First-principles data

Crystal  Space group  System  Theory  Remark  Result
Co  P63/mmc  free-standing 1.19 nm thick (0001) film, 6 atomic layers, with 9.6 F atoms/nm² adsorbed in an ordered layer on the top face, 300 K, current along [11-20]  PBEsol  not checked against measurements  ballistic conductance per unit width at E − EF = -0.2 eV 13.2 G₀/nm; ballistic conductance per unit width at E − EF = -0.1 eV 13.6 G₀/nm; ballistic conductance per unit width at E − EF = +0.1 eV 14.6 G₀/nm; ballistic conductance per unit width at E − EF = +0.2 eV 15.3 G₀/nm
Hf  P63/mmc  C migration by the interstitial mechanism, at the highest saddle for diffusion in three dimensions, C next to 5 Hf  r2SCAN  -  energy ħω of the lower of the two C modes transverse to the diffusion path (frozen lattice) 54 meV; higher vibrational energy ħω of C perpendicular to the migration path (host atoms fixed) 93 meV
orthorhombic HfO2  Pca21, #29  complex of an yttrium atom occupying a hafnium lattice site and a zirconium atom occupying a hafnium lattice site, charge +1, spin 1, about C1 symmetry, nucleus: O with 2 Hf at 2.10 to 2.14 Å, 1 O at 2.31 Å and 1 Y at 2.37 Å, 4.39 Å from the atom with the most spin  HSE06  the electron may be partly the host's own  spin-up minus spin-down p occupation in the atom's PAW sphere 0.491 electrons
ferroelectric o-phase (Pca21) Hf0.5Zr0.5O2 (001) layer between two grounded Ta-terminated TaN (111) contacts  -  8 cation planes thick, ordered alloy, rock-salt TaN strained to fit the film, abrupt single-domain model, polarization counted from cubic fluorite, with 1/2 O removed and 1/2 F added for each outermost cation at its top interface, polarized away from the top interface  r2SCAN+rVV10  not checked against measurements  out-of-plane polarization ratio P_mid-film/P_bulk 108 %
the reaction Ta(CH3)3Cl2* → Ta(CH3)3Cl* + Cl* on Si-terminated TaSi2(10-12) precovered with 17.7 Ta per nm²  -  1.53 nm² cell  harmonic transition-state theory on RPBE//rev-vdW-DF2  the surface itself rearranges; it may split as it lands; the layer has a lower arrangement that the search missed; the barrier may be far too high, as the path may not begin at the reactant's lowest pose; may be too fast, as any rise to the separated fragments isn't counted  log10(k1/s⁻¹), forward step, T = 200 °C 4.9; log10(k1/s⁻¹), forward step, T = 300 °C 6.3; log10(k1/s⁻¹), forward step, T = 400 °C 7.2
gaseous SeMe(SH)  -  name: methyl(sulfanyl)selenium  binary-encounter-Bethe (BEB) theory on Hartree-Fock orbitals with an ωB97M-V threshold  this method missed its lab check  peak electron-impact TICS 11.2 Å²
GaN  -  complex of an oxygen atom occupying a nitrogen lattice site and fluorine in an interstitial position, charge 0, Cs symmetry, local vibrational mode: the 4th highest of 5, in a phonon gap  r2SCAN  -  proportion of the vibrational mode's kinetic energy localised on the oxygen of the defect 0.80; fraction of the mode's kinetic energy on a Ga atom 2.00 Å from the defect's O atom (larger fraction of 2 such atoms) 0.04; kinetic energy fraction of the mode localized on the smaller contributor of the 2 Ga neighbors at 2.00 Å from the defect O 0.04; proportion of the vibrational mode's kinetic energy localised on the fluorine of the defect 0.03; vibration angle of the defect's O atom with respect to the c-axis 90 °
elementary step Hf(NH2)I4* → Hf(NH2)I3* + I* at the Hf/N-terminated (100) surface of HfN  -  -  rev-vdW-DF2  -  breaking Hf-I bond distance at the TS 4.20 Å; imaginary frequency of the transition state (magnitude, rigid slab) 19 cm^-1; net Bader charge of the adsorbate at the transition state -1.22 e; ZPE difference between transition state and initial state -0.01 eV
amorphous In-Zn oxide (In:Zn = 1:5)  -  O atom (of a hydroxyl; neighbours Zn at 2.04 Å (which has 4 O), Zn at 2.06 Å (4 O), In at 2.47 Å (6 O); H at 0.989 Å; 0.99 Å from the defect) at interstitial H (charge +1; as a hydroxyl; nearest metals Zn at 2.4 Å, Zn at 2.4 Å, Zn at 2.5 Å, In at 2.7 Å and Zn at 2.7 Å), 1 eV broadening, energy scale calibrated to ZnO's measured peak  r2SCAN with half a core hole  such values missed their lab check; a learned potential made the glass  rising-edge energy at 0.25 Mb in the O K-edge absorption spectrum 533.08 eV; centre of gravity of the oxygen K-edge X-ray absorption spectrum over 528–548 eV 540.08 eV; O K-edge XANES peak energy (peak 1 of 3) 535.4 eV; O K-edge XAS peak position (peak 2 of 3) 540.1 eV; energy of the 3rd of 3 absorption maxima at the oxygen K edge 546.9 eV
gas-phase formation of InBrF2 and BBr2F from InF3 and BBr3 via ligand exchange  -  -  PBE0-D3(BJ)//ωB97X-D3(BJ)  not checked against measurements  enthalpy change from reactants to products at 298 K -150.0 kJ/mol
2×2 Al adatom structure of clean AlN(000-1)  -  reaction NH2N(CH3)2(g) → NH2* + N(CH3)2* (dissociative adsorption; NH2 goes to the N rest atom and N(CH3)2 to the Al adatom) at an adatom and the nearest rest atom (bare Al and bare N), 1.00 nm² cell  r2SCAN+rVV10  not checked against measurements; a state may be no true minimum  reaction energy from separated reactants to product -2.57 eV
cubic ScAl  Pm-3m, #221  indium diffusing by the vacancy mechanism, on Al's site, paired with a vacancy of Al, rich limits set by the pure elements or spontaneous vacancies, ignoring other compounds  PBEsol on r2SCAN geometries  the same calculation in r2SCAN missed its lab check; an upper bound; diffusion in real samples may be far faster  activation energy for diffusion including vacancy formation in the scandium-rich limit 3.10 eV; activation energy for diffusion including vacancy formation in the aluminum-rich limit 4.04 eV
tetragonal NbAs  I41md, #109  free-standing (001) slab, 2.95 nm thick,, 20 atomic layers, unlike faces with the top one Nb-terminated, with 8.3 F atoms/nm² adsorbed in an ordered layer on the top face, 300 K, current along the less conductive in-plane <100> axis  PBEsol on rescaled r2SCAN geometries  not checked against measurements  ballistic conductance per unit width at E − EF = -0.2 eV 10.2 G₀/nm; ballistic conductance per unit width at E − EF = -0.1 eV 8.02 G₀/nm; ballistic conductance per unit width at E − EF = +0.1 eV 4.84 G₀/nm; ballistic conductance per unit width at E − EF = +0.2 eV 5.27 G₀/nm
MgZnSe2  P-4m2  interstitial Ta, an ordered alloy  r2SCAN+rVV10 with HSE06 band edges  a lower state may be missing; spin-orbit coupling matters here, and is left out; less sure for a partly filled d or f shell; an unsure finite-size correction; the host's gap may be too narrow  (3+/2+) triple donor level above the valence band 0.59 eV; (3+/2+) triple donor level below the conduction band 2.35 eV
free-standing (101) slab of tetragonal (P42/nmc) Hf0.5Zr0.5O2 with 6 cation layers  -  indexed on a 3.6 × 3.6 × 5.2 Å cell, Hf and Zr in alternate planes, bare, doped with 2 Lu for Hf and 1 O vacancy per 45 Å² cell, dopants in the second cation layer  LDA on r2SCAN+rVV10 geometries  the same calculation in r2SCAN+rVV10 missed its lab check; the doped film is only metastable with the dopants in the middle; includes a rearrangement of a face with the dopants in the middle  E(Lu at site) − E(Lu at mid-film), negative if favorable -0.516 eV per Lu
bare Mo(110)  -  surface Mo atom (bonded to 10 Mo, and to N of the adsorbate; 0.1 Å above the adsorbate-free surface's top heavy atom; one of 5 alike) beside reacted W(NtBu)2(NMe2)2 (split into C10H24N3W (on Mo) and C2H6N (on Mo)), coverage 0.65 per nm²  r2SCAN ΔSCF on r2SCAN+rVV10 geometries  its lab check passed, but had no case like this; other products may be lower  binding energy of the Mo 3d5/2 photoemission line (zero at the Fermi level, calibrated using one measured line) 227.86 eV; Mo 3d5/2 binding energy shift relative to the substrate peak -0.04 eV; initial-state contribution to the substrate-referenced molybdenum 3d5/2 binding-energy shift 0.09 eV; final-state contribution to the Mo 3d5/2 core-level shift relative to the substrate peak -0.13 eV